Formula & Space group & Functional & Result \\
\hline
ZnHgMgSe$_{3}$ & P3m1 & DFT (PBEsol) & elastic constant C$_{33}$ 87.27 GPa; elastic constant C$_{44}$ 14.72 GPa; Poisson's ratio from the Hill-averaged bulk and shear moduli 0.354; polycrystalline longitudinal sound velocity 3.657 km/s; polycrystalline transverse sound velocity 1.739 km/s; elastic Debye temperature θ$_{D}$ 197.3 K \\
Ga7AlN5As3 & P3m1 & DFT (PBEsol) & elastic constant C$_{33}$ 241.1 GPa; elastic constant C$_{44}$ 48.95 GPa; Poisson's ratio from the Hill-averaged bulk and shear moduli 0.312; hardness (Vickers, empirical estimate) 7.517 GPa; polycrystalline longitudinal sound velocity 5.700 km/s; polycrystalline transverse sound velocity 2.979 km/s \\
CoCuIn3 & P3m1 & DFT (PBEsol) & elastic constant C$_{33}$ 206.4 GPa; elastic constant C$_{44}$ 51.02 GPa; orientationally averaged unscreened plasma frequency 4.302 eV; in-plane Drude plasma frequency 4.704 eV; bare c-axis plasma frequency ω$_{p}$,c 3.355 eV; orientation-averaged ρλ product 16.16 10⁻¹⁶ Ω m² \\
Pb$_{3}$Ge$_{4}$ & R-3m & DFT (PBEsol) & elastic constant C$_{33}$ 77.96 GPa; elastic constant C$_{44}$ 18.32 GPa; Poisson's ratio from the Hill-averaged bulk and shear moduli 0.297; polycrystalline longitudinal sound velocity 3.144 km/s; polycrystalline transverse sound velocity 1.691 km/s; elastic Debye temperature θ$_{D}$ 180.2 K \\
Ca2RhGaN & P4/mmm & hybrid DFT (HSE06) & elastic constant C$_{33}$ 302.2 GPa; elastic constant C$_{44}$ 47.80 GPa; Poisson's ratio from the Hill-averaged bulk and shear moduli 0.297; polycrystalline longitudinal sound velocity 5.231 km/s; polycrystalline transverse sound velocity 2.809 km/s; elastic Debye temperature θ$_{D}$ 350.5 K \\
Mn$_{3}$NiN (manganese nickel nitride) & P-4m2 & DFT (PBEsol) & elastic constant C$_{33}$ 341.6 GPa; elastic constant C$_{44}$ 74.96 GPa; frequency of the highest optical mode at Γ in the computed cell 739.4 1/cm; largest single-site spin moment (m$_{max}$) 2.211 Bohr magnetons; Poisson's ratio from the Hill-averaged bulk and shear moduli 0.260; polycrystalline longitudinal sound velocity 6.294 km/s \\
RhNiScSi$_{2}$ & I-4m2 & DFT (PBEsol) & elastic constant C$_{33}$ 291.2 GPa; elastic constant C$_{44}$ 78.75 GPa; Poisson's ratio from the Hill-averaged bulk and shear moduli 0.308; polycrystalline longitudinal sound velocity 6.595 km/s; polycrystalline transverse sound velocity 3.475 km/s; elastic Debye temperature θ$_{D}$ 476.1 K \\
Pd$_{5}$TiP & P4/mmm & hybrid DFT (HSE06) & elastic constant C$_{33}$ 287.1 GPa; elastic constant C$_{44}$ 59.94 GPa; Poisson's ratio from the Hill-averaged bulk and shear moduli 0.367; polycrystalline longitudinal sound velocity 5.193 km/s; polycrystalline transverse sound velocity 2.379 km/s; elastic Debye temperature θ$_{D}$ 325.1 K \\